Simulation summary

r²SCAN (CP2K, on a learned potential's structure) predicts that the O–Si(IV)–O migration pathway of silicon at the interface between (110)-oriented silicon and SiO2 (model D, around site 28, 158° and 135° Si–O–Si angles) has a migration barrier of 0.71 eV.
PET-MAD (a learned potential) gives F hopping along Si³⁺-O-Si⁴⁺ at a Si(110)/SiO2 interface, model C (across 5: Si-O-Si 132°) with charge -1 a migration barrier of 1.59 eV.
r²SCAN (VASP, on a learned potential's structure, mesh: 2) predicts that B hopping along Si²⁺-O-Si⁴⁺ at a Si(001)/SiO2 interface, model B (across 21: Si-O-Si 150°) has a migration barrier of 0.31 eV.
r²SCAN (VASP, relaxed, cutoff ev: 650, force limit: 0.015) predicts that Li hopping along O-Si⁴⁺-O at a Si(001)/SiO2 interface, model A (around 30: Si-O-Si 161° and 154°) with charge +1 has a migration barrier of 0.92 eV.
HSE06 (VASP, on relaxed structures, arrangements: 3, test path: True) predicts that O hop at Si(110)/SiO2 (interface model B, path O–Si⁴⁺–O around site 23, θ(Si–O–Si) = 139°, 128°) has a migration barrier of 1.75 eV.
r²SCAN (VASP, relaxed, arrangements: 3, test path: True) gives the Sb diffusion jump across site 19 along the 143° Si3+–O–Si4+ linkage in model A of the (110) Si/SiO2 interface at a strain of -1.2% a migration barrier of 0.21 eV.
HSE06 (VASP, on a learned potential's structure, cutoff ev: 600, fock grid: Normal, mesh: 2) predicts that a single sulfur hop from O past Si(IV) to the S atom that replaces O in noncrystalline SiO2 (structural model E, site 31, 120° and 120° Si-O-Si linkages) has a migration barrier of 1.31 eV.
HSE06 (VASP, on a learned potential's structure) gives the N jump along Si(+1)-Si(+1)-O in Si(111)/SiO2 interface model B (entry 25: 2.36 Å Si-Si bond, 134° Si-O-Si angle) a migration barrier of 5.75 eV.
HSE06 (VASP, on relaxed structures, mesh: 3) gives Si diffusion across the Si³⁺-O-Si⁴⁺ bridge with its Si³⁺ replaced by N at the SiO2/Si(110) interface (model A, site 1, Si-O-Si bond angle 125°, strain -0.1%) a migration barrier of 4.09 eV.
r²SCAN (VASP, relaxed, arrangements: 3, test path: True) gives Ge hopping along O-C(for Si⁴⁺)-O at a Si(110)/SiO2 interface, model A (around 12: Si-O-Si 131° and 129°) at +4.0% strain a migration barrier of 2.27 eV.
r²SCAN (CP2K, relaxed, arrangements: 3, spin orbit: False) predicts that As hopping along Se(for Si⁰)-Si³⁺-O at a Si(110)/SiO2 interface, model B (entry 27: Si-Si 2.42 Å, Si-O-Si 133°) at -1.2% strain has a migration barrier of 2.38 eV.
HSE06 (VASP, on a learned potential's structure, mesh: 2) predicts that the Si diffusion hop along the Al-Si³⁺-O path in Si(110)/SiO2 interface model E with Al on the Si⁰ site (entry 54: d(Si-Si) = 2.30 Å, ∠Si-O-Si = 146°) has a migration barrier of 3.58 eV.